At the ωB97M-V/SMD//B3LYP-D4 level, the oxidation by CH3COOOH in aqueous solution of the Ge–Si bond in SiGe under native oxide (modeled as a Ge(OSiH3)2(SiH3)-SiH3 cluster) (with 3 extra water molecules treated explicitly, 1 mol L⁻¹ etchant, oxidation via a multistep mechanism) (remark: this method missed its lab check) shows a Gibbs free energy of the product complex relative to the separated reactants at 25 °C of -443.2 kJ/mol.
At the ωB97M-V/SMD//B3LYP-D4 level, OH⁻ attack in aqueous solution that breaks the Si–Si bond of SiH(OH)-Si on a (100)-type edge of a ten-atom silicon cage passivated with hydrogen (3 additional explicit water molecules, 1 M etchant, associative mechanism) (remark: this method missed its lab check) shows a Gibbs free energy of the product complex relative to the separated reactants at 25 °C of -86.5 kJ/mol.